First-principles data

crystal & symmetry & system & functional & remark & result \\
\hline
B4 magnesium selenide & - & ε$_{biax}$ = +3.6% in the (11$\bar{2}$0) plane, all other strains zero & r²SCAN & - & strain energy E$_{s}$ 22.24 meV per atom; ⟨σ$_{∥}$⟩ (tension positive) 3.566 GPa \\
molybdenum trioxide-II & - & under uniaxial strain of -1.5% in the [001] direction & rVV10 & - & strain energy E$_{s}$ 0.330 meV per atom; uniaxial stress (tension positive) -0.536 GPa \\
LiNbO3-type zinc metatitanate & - & under uniaxial strain of -3% in the [0001] direction & r²SCAN+D3(BJ)-ATM & - & strain energy E$_{s}$ 6.268 meV per atom; uniaxial stress (tension positive) -6.559 GPa \\
tetragonal ordered Cd$_{0.25}$Zn$_{0.75}$Te & P$\bar{4}$m2, No. 115 & (001) biaxial strain, ε = -0.8% & Stillinger-Weber (force field) & - & strain energy E$_{s}$ 0.840 meV per atom; ⟨σ$_{∥}$⟩ (tension positive) -0.567 GPa \\
orthorhombic WSi$_{3}$C$_{4}$ & Amm2, No. 38 & ε$_{biax}$ = -4.5% in the (001) plane, all other strains zero & MACE-MPA-0 (machine-learned potential) & - & strain energy E$_{s}$ 66.09 meV per atom; ⟨σ$_{∥}$⟩ (tension positive) -23.08 GPa \\
monoclinic ordered In$_{0.5}$Ga$_{0.25}$Al$_{0.25}$P & Cm, No. 8 & (100) biaxial strain, ε = -2.4% & r²SCAN & - & strain energy E$_{s}$ 14.27 meV per atom; ⟨σ$_{∥}$⟩ (tension positive) -4.278 GPa \\
trigonal RbPbTlBr$_{6}$ & P312, No. 149 & (11$\bar{2}$0) biaxial strain, ε = +0.75% & GGA-PBEsol & - & strain energy E$_{s}$ 0.122 meV per atom; ⟨σ$_{∥}$⟩ (tension positive) 0.066 GPa \\
rock-salt calcium telluride & Fm$\bar{3}$m, No. 225 & ε$_{biax}$ = +4.5% in the (110) plane, all other strains zero & MACE-MPA-0+D3(BJ) (machine-learned potential) & - & strain energy E$_{s}$ 34.24 meV per atom; ⟨σ$_{∥}$⟩ (tension positive) 3.512 GPa \\
monoclinic tellurium disulfide & C2, No. 5 & (100) biaxial strain, ε = +2.4% & rev-vdW-DF2 & doubtful: it relaxed to a cell whose proportions differ from the given one's by over 8% & strain energy E$_{s}$ 4.365 meV per atom; ⟨σ$_{∥}$⟩ (tension positive) 1.166 GPa \\
rhombohedral ordered Mg$_{0.4}$Cd$_{0.2}$Zn$_{0.4}$Se & R3m, No. 160 & ε$_{biax}$ = +1.5% in the (0001) plane, all other strains zero & PBEsol+D3(BJ) & - & strain energy E$_{s}$ 4.415 meV per atom; ⟨σ$_{∥}$⟩ (tension positive) 1.870 GPa \\
monoclinic YScAl$_{2}$N$_{4}$ & C2/m, No. 12 & (001) biaxial strain, ε = +3% & r²SCAN & - & strain energy E$_{s}$ 16.14 meV per atom; ⟨σ$_{∥}$⟩ (tension positive) 8.110 GPa \\
monoclinic RbBe$_{2}$F$_{5}$ & C2, No. 5 & under +4.5% shear between [001] and [010] & PET-OMAD-S (machine-learned potential) & - & strain energy E$_{s}$ 1.177 meV per atom; shear component of the stress tensor 0.580 GPa \\